compound & symmetry & theory & remark & result \\
\hline
Cd$_{6}$STe$_{5}$ & P$\bar{3}$m1 & MACE-MPA-0 (machine-learned potential) & without LO-TO splitting & highest-frequency Γ mode without LO–TO splitting 159 cm-1 \\
Al$_{3}$AuRu$_{2}$ & Cmmm & r2SCAN & - & a-axis length 4.207 Å; b 12.74 Å; length of lattice vector c 3.109 Å; theoretical density 9.569 g/cm³; mean NN distance 2.576 Å \\